Calculated properties

r2SCANh gives BaOsF₆ (R3̄m) an average volume per atom of 15 Å³ per atom.
r2SCAN meta-GGA predicts that TiNb₂Mn₃ (P4/mmm) (+3.6% [001] uniaxial strain, lateral dimensions fixed) (remark: doubtful) has an average nearest-neighbor distance of 2.647 Å, a minimum distance from Ti to its nearest neighbors of 2.652 Å and a d_max from Ti to its first coordination shell of 2.652 Å.